[GGA-PBEsol] VNiSi in Imma, no. 74: longitudinal speed of sound in a polycrystal = 7.968 km/s, transverse speed of sound in a polycrystal = 4.660 km/s, elastic Debye temperature = 680.9 K